Calculated properties

| crystal | space group | case | functional | remark | summed spin population Σρ(C) [electrons] | summed spin population Σρ(Si) [electrons] | summed spin population Σρ(Ti) [electrons] |
|---|---|---|---|---|---|---|---|
| 4H-silicon carbide | P6_3mc | Ti interstitial, 4H phase, +3 charge state, spin-1/2 state, near-Cs symmetry | r²SCAN on HSE06 geometries | a mean over unlike nuclei or directions | 0.26 | 0.15 | 0.60 |